compound; symmetry; system; theory; remark; result; measured
Sr2Zn6Si3; P-62m; -; DFT (r2SCAN); -; heat of formation -0.3 eV per atom; -
CuFeO3; R-3; -; PBE0; -; "calculated minimum direct band gap 2.64 eV; density 5.75 g/cm^3; decomposition energy (negative if stable) 157 meV per atom"; -
ScWO4; Cmmm; -; Boltzmann equation in r2SCAN+U; -; "relative contribution of phonon coherences to the lattice thermal conductivity at room temperature (BTE, r2SCAN+U) 1.63 %; r2SCAN+U average phonon linewidth-to-frequency ratio at room temperature 1.6 %"; -
Cs2AgYBr6; I4/m; (112) face; DFT (r2SCAN); -; surface energy σ 0.2 J m⁻²; -
Ag2BeSiTe4; I-4; -; DD-r2SCANH with spin-orbit coupling; -; minimum direct energy gap less the fundamental gap with the dielectric-dependent hybrid DD-r²SCANH 0.18 eV; -
MgV4O9; P4/n; -; r2SCAN+U; without scattering by spins; "κ_ph,a (300 K, r2SCAN+U BTE) 2.04 W/m-K; lattice contribution to the thermal conductivity along b at room temperature (Peierls–Boltzmann equation, r2SCAN with a Hubbard U correction) 2.04 W/m-K; κ_L along c at room temperature (r2SCAN+U, phonon BTE) 1.31 W/m-K; lattice thermal conductivity along the most conductive direction at room temperature (BTE, r2SCAN+U) 2.04 W/m-K; average lattice thermal conductivity of the isotopically pure crystal at room temperature (BTE, r2SCAN+U) 1.81 W/m-K"; -
CdBe2Se3; Cmc2_1; temperature: 300; r2SCAN+rVV10; -; lattice contribution to the c-axis thermal conductivity at room temperature from Boltzmann transport theory at the r2SCAN level 12.32 W/m-K; -
Sc2Ni; Fd-3m; -; r2SCAN+rVV10; -; "shear modulus of elasticity 32 GPa; elastic modulus 86 GPa"; -
LaB2C2; P4/mbm; (001) face; DFT-PBEsol; -; surface energy σ 1.6 J m⁻²; -
Sc2Nb; C2/m; -; DFT (r2SCAN); -; V/N 22 Å^3/atom; -
KAg3Al2; Cmcm; (310) face; DFT (r2SCAN); -; surface energy σ 0.8 J m⁻²; -
CrB-type ScGa; -; -; G0W0 from r2SCAN; -; "excited-electron lifetime at 2 eV from one-shot GW 3.99 fs; electron inelastic mean free path λ at 2 eV in the G0W0 approximation 1.2 nm; electron inelastic mean free path λ at 5 eV in the G0W0 approximation 0.4 nm; inelastic lifetime τ of 2 eV holes in the G0W0 approximation 2.5 fs; G0W0 hole inelastic mean free path at 2 eV 1.4 nm"; -
Zr2Mo2C3; R-3m; -; DFT (r2SCAN); -; V/N 13 Å^3/atom; -
Sr3Fe2MoO9; P-3c1; temperature: 300; Boltzmann equation in r2SCAN+U; -; "mean relative phonon linewidth at room temperature (BTE, r2SCAN+U) 5.30 %; relative contribution of phonon coherences to the lattice thermal conductivity at room temperature (BTE, r2SCAN+U) 47.51 %"; -
Ho5S7; C2/m; (20-3) face; DFT (r2SCAN); -; surface energy σ 0.8 J m⁻²; -
SrAl2As2O7; R32; -; DFT (r2SCAN); -; clamped-ion permittivity ε_∞ computed with the r2SCAN functional 2.94; -
spinel MnFe2O4; -; -; DFT (r2SCAN); -; "phonon mean free path at 50% cumulative lattice thermal conductivity at room temperature (BTE, r2SCAN) 84.3 nm; relative weight of four-phonon processes in the scattering of heat-conducting phonons at room temperature (r2SCAN Boltzmann transport) 7.0 %"; -
Ca14CdZnO16; Pmmm; -; r2SCAN+U; -; magnetic moment per atom 0.0 Bohr magnetons per atom; -
PrMg5Hg2; Immm; -; DFT (r2SCAN); -; room-temperature resistivity 15 μΩ cm; -
CsTlHg2S4; I222; (010) face; DFT (r2SCAN); -; surface energy σ 0.1 J m⁻²; -
YFeSbO6; C2; -; DFT (r2SCAN); -; "density 5.44 g/cm^3; decomposition energy (negative if stable) 47 meV per atom; E_coh per atom 5.33 eV per atom"; -
In3AsS6; P-1; -; HSE06 with spin-orbit coupling where it matters, at 300 K; -; n-type DOS effective mass m_d* at the HSE06 level 0.44 m_e; -
ThCuPO; P4/nmm; -; r2SCAN+rVV10; -; bulk modulus B_0 150 GPa; -
Er5HgTl3; P63/mcm; (0001) surface; DFT (r2SCAN); perhaps lowered by a distortion; surface energy σ 1.1 J m⁻²; -
LaWN3; R3c; -; harmonic phonons in HSE06 (as a correction to r2SCAN's); -; "average phonon frequency (HSE06) 361 cm^-1; harmonic ZPVE at the HSE06 level 67.1 meV per atom; lowest phonon frequency at cell-doubling wavevectors (HSE06, negative if imaginary) 76 cm^-1; maximum phonon frequency (HSE06) 1014 cm^-1"; -
CrCo2; Cmcm; -; DFT (r2SCAN); -; "shear modulus of elasticity 96 GPa; elastic modulus 236 GPa"; -
Ti2Cu; I4/mmm; -; DFT (r2SCAN); -; "shear modulus of elasticity 60.5 GPa; elastic modulus 158 GPa"; -
CsErCdTe3; Cmcm; -; r2SCAN+rVV10; -; maximum directional lattice thermal conductivity at room temperature from the Boltzmann transport equation with r2SCAN 1.64 W/m-K; -
sulvanite-type Cu3NbSe4; -; -; DFT (r2SCAN); -; magnetic moment per atom 0.0 Bohr magnetons per atom; -
WAl4; Cmmm; -; DFT-PBEsol; -; "density 5.50 g/cm^3; decomposition energy (negative if stable) 423 meV per atom; D(E_F) 0.90 per eV per atom"; WAl4 (Cm): density 6.04 g/cm³ (X-ray)
Zn2GeSiP4; I-4; -; Boltzmann equation in r2SCAN; -; "r2SCAN BTE coherent share of κ_lat at room temperature 0.00 %; r2SCAN Boltzmann-transport lattice thermal conductivity anisotropy (highest/lowest direction) at room temperature 1.07; smallest principal value of the lattice thermal conductivity tensor at room temperature from the Boltzmann transport equation with r²SCAN 29.34 W/m-K; average phonon broadening relative to mode frequency at room temperature from the BTE with the r2SCAN functional 0.70 %; κ_l,avg at room temperature (r²SCAN) 30.7 W/m-K"; -
GeSiS4; I-4; temperature: 300, mass of: Ge, mass: 28.1; Boltzmann equation in r2SCAN, with Ge's mass set to 28.1; -; "average lattice thermal conductivity at room temperature (BTE, r2SCAN) with the atomic mass of one element changed 11.06 W/m-K; maximum directional κ_L at room temperature from the r2SCAN phonon Boltzmann transport equation with one element's mass modified 12.97 W/m-K; r2SCAN BTE phonon thermal conductivity κ_ph in the direction of poorest heat conduction at room temperature, with one element assigned a different mass 10.10 W/m-K; κ_lat anisotropy ratio (max/min) at room temperature from the r2SCAN phonon BTE with mass substitution on a single element 1.28; κ_lat (avg., isotopically pure, 300 K, r2SCAN-BTE, mass of one element modified) 11.25 W/m-K; average phonon linewidth-to-frequency ratio at room temperature from the r2SCAN Boltzmann transport equation with the mass of one element modified 0.70 %"; -